Calculated properties

With r2SCAN+rVV10, we obtain for a shorted capacitor of tetragonal (P4mm) BaTiO3 (001) on SrO-ended SrRuO3(001) and under Pd(001) (17 cation planes thick, ending in TiO2, cubic perovskite SrRuO3 and fcc Pd strained to fit the film, abrupt single-domain model, polarized away from the top interface, reached by spontaneous reversal from the opposite polarity, at the interface that the polarization points away from) (remark: not checked against measurements) a density of atomic contacts across the interface between film-side O and electrode-side Pd of 12.7 per nm², a length of the shortest contact between oxygen in the film and palladium in the electrode of 2.12 Å, an average O(film)–Pd(electrode) contact distance of 2.12 Å, a density of atomic contacts across the interface between film-side Ti and electrode-side Pd of 25.4 per nm², a length of the shortest contact between titanium in the film and palladium in the electrode of 2.97 Å and an average Ti(film)–Pd(electrode) contact distance of 2.97 Å.